Task: estimate the r²SCANh result for In₂GaP₂As (space group C2, No. 5).
Answer: E_mix (ref. Ga₃P₂As and In₃P₂As, both C222) 13.88 meV per atom